DFT results

We ran ωB97X-D3(BJ) on the gas-phase abstraction Nb((CH3)3CN)(N(CH3)2)3 + OH → Nb(CH3C(CH2)(CH3)N)(N(CH3)2)3 + H2O and found that its ΔS of reaction at 1 bar and 298 K is 32.2 J/(mol K) and its zero-point vibrational energy contribution to the heat of reaction is -5.9 kJ/mol.